Computed values

Crystal; System; Theory; Remark; ¹⁷O quadrupolar coupling constant C_Q [MHz]
amorphous ternary oxide containing gallium and zinc in a mole ratio of 5 to 1; "O atom (bonded to 3 Ga; 3.42 Å from the defect) at an O vacancy holding two H (charge +2; as one H on metal and a hydroxyl; the missing O was bonded to 2 Ga and 2 Zn; nearest metals Ga at 1.8 Å, Zn at 2.2 Å, Ga at 2.3 Å, Zn at 2.5 Å and Ga at 3.2 Å)"; LAK on r2SCAN geometries; "such values missed their lab check; a learned potential made the glass"; 5.74